As measured, BP (zincblende, F-43m) has an electron mass of 0.67 m_e (300 K).
Task: estimate the GFN1-xTB (tight binding) result for BP (boron phosphide) (space group P63/mmc, no. 194) (remark: doubtful).
Answer: CBM effective mass 0.26 mₑ

Task: estimate the SevenNet-l3i5 (machine-learned potential) result for CdCoF5 (space group Immm, no. 71).
Answer: volume 14.5 Å³/atom